First-principles data

We ran PBEsol on Nb2CrFe (P4/mmm) (remark: doubtful) and found that its largest atomic spin magnetic moment is 0.554 Bohr magnetons. We ran LDA on ordered Hf0.75Ti0.25O2 (Cmmm) and found that its volume per atom is 10.0 Å³ per atom. We ran PBE on PdCoSi4 (R-3m) and found that its DOS near E_F (about ±0.2 eV) is 0.176 states/eV per atom. When CrTiMoN3 (P3m1) is calculated with RPBE (remark: doubtful: it includes the strain energy of another functional's geometry), the formation energy is -0.61 eV per atom.